First-principles data

3C-silicon carbide (space group F-43m), point defect La_Si, charge state q = 0, spin S = 1/2; r²SCAN; distance from La to C (the nearest C): 2.29 Å; stretching force constant between La and C (the nearest C): 8.0 eV/Å²; distance from La to C (the 2nd to 4th nearest C): 2.30 Å; stretching force constant between La and C (the 2nd to 4th nearest C): 10.0 eV/Å²